Calculated properties

## copper magnesium titanium selenide Cu₂MgTiSe₄ (space group I4̄2m), p-type conduction
HSE06+SOC results
Seebeck coefficient at 900 K (doping 1e+18 per cm³): 807 μV/K
Seebeck coefficient at 900 K (doping 1e+19 per cm³): 609 μV/K
Seebeck coefficient at 900 K (doping 1e+20 per cm³): 411 μV/K
Seebeck coefficient at 900 K (doping 1e+21 per cm³): 215 μV/K